First-principles data

amorphous HfO2 film surface with an areal OH density of 6.7/nm², reaction O-H* + SiMe2(nOct)(NMe2) → O-SiMe2(nOct)* + HNMe2 (SiMe2(nOct)(NMe2) = (dimethylamino)dimethyl(octyl)silane), 2.39 nm² surface unit cell, gas-phase pressure of 10 Pa | transition-state theory on rev-vdW-DF2//r2SCAN+rVV10 (remark: this method missed its lab check on sticking probabilities; a lower path may exist; includes a rearrangement of the surface; one patch of a glass that a learned potential made) | log10 of the net rate per site in s⁻¹ at 150 °C, ignoring competing reactions: -7.9 | log10 of the net rate per site in s⁻¹ at 250 °C, ignoring competing reactions: -6.3 | log10 of the net rate per site in s⁻¹ at 350 °C, ignoring competing reactions: -6.3 | log10 of the net rate per site in s⁻¹ at 450 °C, ignoring competing reactions: -6.3
methylated amorphous SiO2 (a model of SiOCH), with 2.8 Si-CH3 and 1.4 OH per nm², carrying the product of O-H* + MoCp2H2 → O-MoH2(C5H5)* + CpH, reaction MoH2(C5H5)* + H2 → MoH3(C5H5)* + H* (with that H on an atom that held the fragment), 1.45 nm² surface unit cell, gas-phase pressure of 10 Pa | transition-state theory on r2SCAN+rVV10 (remark: not checked against measurements; one patch of a glass that a learned potential made; the product can fall back, so it assumes a further step that takes 1 s; the slab may have a lower form; with estimated vibrations) | log10 of the net rate per site in s⁻¹ at 150 °C, ignoring competing reactions: -24.7 | log10 of the net rate per site in s⁻¹ at 250 °C, ignoring competing reactions: -22.1 | log10 of the net rate per site in s⁻¹ at 350 °C, ignoring competing reactions: -20.4 | log10 of the net rate per site in s⁻¹ at 450 °C, ignoring competing reactions: -19.2